Within r2SCAN+rVV10, P21/c NdSe2 (100) with a Fm-3m NbN (100) overlayer is found to have a shortest distance across of 2.78 Å and an interface dipole of -1.17 eV.